At the PBEsol level, CoF3 [Pm-3m] (remark: doubtful) shows a density of states within about 0.4 eV of the Fermi level of 0.892 states/eV per atom and a spin polarisation near the Fermi level of -65.92 %.
At the PBE level, Ti3Ta3C4Si2 [P3m1] (under biaxial strain of +1.6% in the (0001) plane) shows a density of states within about 0.4 eV of the Fermi level of 0.379 states/eV per atom, an energy relative to the unstrained cell of 6.729 meV/atom and a mean in-plane stress, positive in tension of 5.343 GPa.
According to PBEsol, Co3NiSi8 [Cmmm] (uniaxial [010] strain of -2%) has a density of states within about 0.4 eV of the Fermi level of 0.257 states/eV per atom, an energy relative to the unstrained cell of 2.421 meV/atom and a uniaxial stress, positive in tension of -3.089 GPa.
According to PBE, Mo2Cu [P-3m1] (lattice parameters set to Co2Cu values) has a density of states within about 0.4 eV of the Fermi level of 0.771 states/eV per atom.
According to PBEsol, TiCo6Ge4Si2 [P-6m2] has a density of states within about 0.4 eV of the Fermi level of 0.752 states/eV per atom.
According to PBEsol, TiCrO4 [Pmn21] (sheared by +1.5% between the [010] and [001] axes) has a density of states within about 0.4 eV of the Fermi level of 0.195 states/eV per atom, a spin polarisation near the Fermi level of 99.77 %, a largest spin moment on one atom of 1.634 μB, an energy relative to the unstrained cell of 0.282 meV/atom and a shear stress of 0.579 GPa.
At the PW91 level, LaYCo4Au4As4 [Pm] shows a density of states within about 0.4 eV of the Fermi level of 0.756 states/eV per atom, a spin polarisation near the Fermi level of -24.11 % and a largest spin moment on one atom of 0.687 μB.
According to rSCAN, FeAl2O4 [Fd-3m] (remark: doubtful: the average over energy may be far from the value at the Fermi level itself, and can even change the other way) has a density of states within about 0.4 eV of the Fermi level of 0.395 states/eV per atom.
At the vdW-DF level, Pt5Ni3Ge2Si6 [Pm] shows a density of states within about 0.4 eV of the Fermi level of 0.300 states/eV per atom.
According to PBE, RuCuAl4 [P21/m] (uniaxial [001] strain of +1.5%) has a density of states within about 0.4 eV of the Fermi level of 0.409 states/eV per atom.
According to r2SCAN, ordered PtGe0.125Si0.875 [Cm] has a density of states within about 0.4 eV of the Fermi level of 0.237 states/eV per atom.
According to PBEsol, FePt2Ni9 [P4/mmm] has a density of states within about 0.4 eV of the Fermi level of 1.275 states/eV per atom, a spin polarisation near the Fermi level of -57.26 % and a largest spin moment on one atom of 2.921 μB.
According to r2SCAN, TiVW2N2 [C2] has a density of states within about 0.4 eV of the Fermi level of 0.412 states/eV per atom.
At the PBEsol level, Zr5TiN6 [Pmmm] (under biaxial strain of -2% in the (001) plane) shows a density of states within about 0.4 eV of the Fermi level of 0.333 states/eV per atom, an energy relative to the unstrained cell of 16.36 meV/atom and a mean in-plane stress, positive in tension of -11.79 GPa.
According to LDA, WReS4 [P-3m1] (remark: doubtful) has a density of states within about 0.4 eV of the Fermi level of 0.444 states/eV per atom.
At the LDA level, EuRu4P12 [Im-3] (remark: doubtful) shows a density of states within about 0.4 eV of the Fermi level of 0.359 states/eV per atom and a spin polarisation near the Fermi level of 46.51 %.